Calculated properties

monoclinic Ca3Y3P3Te2S in Cm, monoclinic by AM05 (remark: doubtful: it includes the strain energy of another functional's geometry) => mixing energy relative to CaYPTe and CaYPS in the R3m structure 23.09 meV atom⁻¹